{"compound": "Co2Y3Zn", "space_group": "P4/mmm", "method": "PBEsol+DMFT", "maximum long-time d-shell magnetic moment in the paramagnetic phase [μB]": 0.421, "maximum instantaneous local moment of a d shell [μB]": 1.497, "quasiparticle mass enhancement": 1.703}
{"compound": "Co2GaTi", "space_group": "Fm-3m", "system": "point defect Sc_Ti, 1 in 8", "method": "PBEsol+DMFT", "maximum long-time d-shell magnetic moment in the paramagnetic phase [μB]": 0.346, "maximum instantaneous local moment of a d shell [μB]": 1.577}
{"compound": "Mn3Fe4Pd3Ni4", "space_group": "P4mm", "method": "PBEsol+DMFT", "maximum long-time d-shell magnetic moment in the paramagnetic phase [μB]": 3.678, "maximum instantaneous local moment of a d shell [μB]": 3.803}
{"compound": "AgBr12CuPd2", "space_group": "C2/m", "method": "PBEsol+DMFT", "maximum long-time d-shell magnetic moment in the paramagnetic phase [μB]": 0.020, "maximum instantaneous local moment of a d shell [μB]": 0.996, "quasiparticle mass enhancement": 1.002}